Simulation summary

Q: What does r2SCAN on r2SCAN+rVV10 geometries give for a surface Zn atom (bonded to F, and to C of the adsorbate; 0.4 Å above the adsorbate-free surface's top heavy atom) beside reacted GaMe3 (split into C2H6Ga (on F and O) and CH3 (on Zn)) on wurtzite ZnO(10-10) face after fluorination to 11.9 F atoms per nm² (coverage = 0.75/nm2) (remark: the surface is metastable, as it has a lower form; other products may be lower)?
A: The ground-state q_Bader(Zn) is 1.05 e and the Bader charge on Zn in the core-hole state, including the charge of the hole is 1.65 e.

Q: What does DFT (r2SCAN) give for an excess Zn atom in non-crystalline MoN (relaxation started from the biggest holes in the network, averaged over sites) (remark: a learned potential made the glass)?
A: The Bader charge of Zn at its equilibrium site is 0.78 e, the Bader volume of Zn at its equilibrium site is 11.0 Å³, the magnetic moment of Zn at its equilibrium site is 0 μ_B and the relaxed NN distance around Zn is 1.99 angstrom.

Task: estimate the DFT (r2SCAN) result for the Zn(Ti) defect in TiB2 (P6/mmm, No. 191).
Answer: net Bader charge of zinc 0.92 e, magnetic moment on the Zn atom 0 μ_B, relaxation volume 1.3 Å³, closest Zn-B contact 2.39 angstrom and closest Zn-Ti contact 3.01 angstrom